Relaxed structures from a DFT study of these cases:
- cleavage on the (0001) plane of CrSi2 (P6222); C40 structure
- the (0001) surface of CrSi2 (P6222); C40 structure, cut between atomic planes 2.10 Å apart, with Cr and Si outermost on both sides

They can include metastable forms, forms that only their symmetry keeps from distorting, and reference structures, such as a clean host or a free molecule. Many lattices were held, and may come from another functional. Learned potentials proposed many of the starting structures, and made any amorphous part.

The crystal (CrSi2), relaxed in r2SCAN with the lattice free:
{"group": "P6_222", "cell": {"a": 4.366, "c": 6.313}, "sites": [["Cr", "3d", 0, 0.5, "1/6"], ["Si", "6j", 0.1661, 0.3323, 0.5]]}

A slab (9 Cr and 18 Si atoms), relaxed in r2SCAN with the first 9 atoms held:
27
Lattice="4.3655 0 0 2.1828 3.7807 0 0 0 29.3" pbc="T T F"
Si 3.278 0.628 12.563
Cr 1.091 1.89 12.563
Si 3.271 3.153 12.563
Si 1.088 0.628 14.668
Cr 3.274 1.89 14.668
Si 5.46 3.153 14.668
Cr 2.183 0 16.772
Si 4.366 1.256 16.772
Si 2.183 2.525 16.772
Si 3.27 0.672 6.209
Si 3.278 3.108 6.209
Cr 1.091 1.89 6.423
Si 1.087 0.595 8.354
Cr 3.274 1.89 8.383
Si 5.462 3.186 8.354
Cr 2.183 0 10.473
Si 4.37 1.256 10.458
Si 2.178 2.524 10.458
Si 3.275 0.624 18.877
Cr 1.091 1.89 18.862
Si 3.273 3.157 18.877
Si 1.059 0.644 20.981
Cr 3.274 1.89 20.952
Si 5.49 3.137 20.981
Cr 2.183 0 22.912
Si 4.331 1.285 23.126
Si 2.217 2.496 23.126

A slab (9 Cr and 18 Si atoms, net moment 4 μB), relaxed in r2SCAN with the first 9 atoms held:
27
Lattice="4.3655 0 0 2.1828 3.7807 0 0 0 29.3" pbc="T T F"
Si 3.278 0.628 12.563
Cr 1.091 1.89 12.563
Si 3.271 3.153 12.563
Si 1.088 0.628 14.668
Cr 3.274 1.89 14.668
Si 5.461 3.153 14.668
Cr 2.183 0 16.772
Si 4.366 1.256 16.772
Si 2.183 2.524 16.772
Si 3.265 0.678 6.178
Si 3.284 3.102 6.178
Cr 1.091 1.89 6.325
Si 1.092 0.606 8.354
Cr 3.274 1.89 8.356
Si 5.456 3.174 8.354
Cr 2.183 0 10.461
Si 4.37 1.256 10.456
Si 2.178 2.524 10.456
Si 3.275 0.624 18.879
Cr 1.091 1.89 18.874
Si 3.273 3.157 18.879
Si 1.071 0.642 20.981
Cr 3.274 1.89 20.979
Si 5.477 3.138 20.981
Cr 2.183 0 23.01
Si 4.329 1.293 23.157
Si 2.22 2.488 23.157

The crystal (CrSi2), relaxed in PBEsol with the lattice free:
{"group": "P6_222", "cell": {"a": 4.369, "c": 6.318}, "sites": [["Cr", "3d", 0, 0.5, "1/6"], ["Si", "6j", 0.1664, 0.3329, 0.5]]}

A slab (18 Cr and 36 Si atoms), relaxed in r2SCAN with the first 18 atoms held:
54
Lattice="2.1828 -3.7807 0 6.5483 3.7807 0 0 0 29.3" pbc="T T F"
Cr 3.276 -1.891 12.562
Si 1.089 -0.629 12.562
Si 5.455 -0.629 12.562
Si 3.279 0.627 12.562
Si 7.645 0.627 12.562
Cr 5.458 1.89 12.562
Cr 1.093 -1.891 14.666
Si 3.279 -0.629 14.666
Si 1.089 0.627 14.666
Si 5.455 0.627 14.666
Cr 3.276 1.89 14.666
Si 5.462 3.152 14.666
Si 2.184 -2.525 16.771
Si 4.367 -1.257 16.771
Cr 2.184 -0.001 16.771
Cr 6.55 -0.001 16.771
Si 4.367 1.255 16.771
Si 6.55 2.524 16.771
Si 1.097 -0.672 6.202
Si 5.463 -0.672 6.202
Si 3.271 0.671 6.202
Si 7.637 0.671 6.202
Cr 3.276 -1.891 6.418
Cr 5.458 1.89 6.418
Si 3.28 -0.595 8.349
Si 7.646 -0.595 8.349
Si 1.088 0.594 8.349
Si 5.454 0.594 8.349
Cr 1.093 -1.891 8.377
Cr 3.276 1.89 8.377
Si 2.189 -2.525 10.454
Si 4.362 -1.257 10.454
Cr 2.184 -0.001 10.47
Cr 6.55 -0.001 10.47
Si 4.372 1.256 10.454
Si 6.545 2.524 10.454
Cr 3.276 -1.891 18.863
Si 1.092 -0.625 18.878
Si 5.457 -0.625 18.878
Si 3.277 0.623 18.878
Si 7.642 0.623 18.878
Cr 5.458 1.89 18.863
Si 3.242 -3.137 20.983
Cr 1.093 -1.891 20.956
Si 3.309 -0.645 20.983
Si 5.425 0.643 20.983
Cr 3.276 1.89 20.956
Si 5.492 3.136 20.983
Cr 2.184 -0.001 22.914
Cr 6.55 -0.001 22.914
Si 2.151 -2.496 23.131
Si 4.401 -1.286 23.131
Si 4.333 1.284 23.131
Si 6.583 2.495 23.131

A slab (18 Cr and 36 Si atoms, net moment 8 μB), relaxed in r2SCAN with the first 18 atoms held:
54
Lattice="2.1828 -3.7807 0 6.5483 3.7807 0 0 0 29.3" pbc="T T F"
Cr 3.276 -1.891 12.562
Si 1.089 -0.629 12.562
Si 5.455 -0.629 12.562
Si 3.279 0.627 12.562
Si 7.645 0.627 12.562
Cr 5.458 1.89 12.562
Cr 1.093 -1.891 14.666
Si 3.279 -0.629 14.666
Si 1.089 0.627 14.666
Si 5.455 0.627 14.666
Cr 3.276 1.89 14.666
Si 5.462 3.152 14.666
Si 2.184 -2.525 16.771
Si 4.367 -1.257 16.771
Cr 2.184 -0.001 16.771
Cr 6.55 -0.001 16.771
Si 4.367 1.255 16.771
Si 6.55 2.524 16.771
Si 1.104 -0.681 6.178
Si 5.47 -0.681 6.178
Si 3.264 0.68 6.178
Si 7.63 0.68 6.178
Cr 3.276 -1.891 6.32
Cr 5.458 1.89 6.32
Cr 1.093 -1.891 8.353
Si 3.275 -0.608 8.353
Si 7.64 -0.608 8.353
Si 1.094 0.607 8.353
Si 5.459 0.607 8.353
Cr 3.276 1.89 8.353
Si 2.189 -2.525 10.454
Si 4.363 -1.257 10.454
Cr 2.184 -0.001 10.461
Cr 6.55 -0.001 10.461
Si 4.371 1.256 10.454
Si 6.545 2.524 10.454
Cr 3.276 -1.891 18.872
Si 1.092 -0.625 18.878
Si 5.457 -0.625 18.878
Si 3.277 0.624 18.878
Si 7.642 0.624 18.878
Cr 5.458 1.89 18.872
Si 3.257 -3.139 20.98
Cr 1.093 -1.891 20.979
Si 3.295 -0.643 20.98
Si 5.439 0.642 20.98
Cr 3.276 1.89 20.979
Si 5.477 3.138 20.98
Cr 2.184 -0.001 23.013
Cr 6.55 -0.001 23.013
Si 2.146 -2.486 23.155
Si 4.405 -1.296 23.155
Si 4.329 1.295 23.155
Si 6.588 2.485 23.155
